Ti4HfRuC2N4 (C2) was studied in DFT (PBE) (remark: doubtful: it includes the strain energy of another functional's geometry), where its E_mix (ref. Ti2HfCN2 and Ti2RuCN2, both Imm2) equals 41.10 meV per atom.